Calculated properties

compound, space group, functional, calculated electronic band gap [eV]
CrTiZrN3, I4mm, PBEsol, 0.00